Calculated properties

hydroxylated (001) surface of anatase TiO2 with 4.7 terminal OH groups per nm², C atom (in C9H21O6Ti; bonded to 2 O and 2 C) of the adsorbed product of the step O-Ti(OiPr)3* + O3 → O-Ti(OiPr)2(OCMe2-OOOH)* (earlier: Ti(OiPr)4 binds at O-H and loses OiPr as iPrOH), θ = 0.78 nm⁻² | r2SCAN ΔSCF on r2SCAN+rVV10 geometries (remark: not checked against measurements; the real surface's full reconstruction is left out; the product may have lower forms) | core-level C 1s binding-energy shift (relative to C bonded to H, O and 2 C in gaseous Ti(OiPr)4): 1.26 eV | initial-state part of the C 1s shift (relative to C bonded to H, O and 2 C in gaseous Ti(OiPr)4): 2.32 eV | final-state (screening) part of the C 1s shift (relative to C bonded to H, O and 2 C in gaseous Ti(OiPr)4): -1.06 eV
bare RuAl (110) substrate, C atom (in CO; bonded to O, and to 2 Ru and Al of the surface) of reacted Cr(CO)6 (split into C5CrO5 (on Al and Ru) and CO (on Al and Ru)), θ = 1.00 nm⁻² | r2SCAN ΔSCF on r2SCAN+rVV10 geometries (remark: not checked against measurements; other products may be lower) | C 1s CLS with the bare substrate's work function added, vs. gaseous Cr(CO)6 (C site bonded to O and Cr): -3.36 eV | initial-state part of the C 1s shift (relative to C bonded to O and Cr in gaseous Cr(CO)6, after adding the adsorbate-free surface's work function): -0.46 eV | final-state (screening) part of the C 1s shift (relative to C bonded to O and Cr in gaseous Cr(CO)6, after adding the adsorbate-free surface's work function): -2.90 eV